Calculated properties

At the SCAN level, SiC (P6_3/mmc) (remark: doubtful: it includes the strain energy of another functional's geometry) shows a relative energy vs. the Pm polymorph of -151.0 meV atom⁻¹.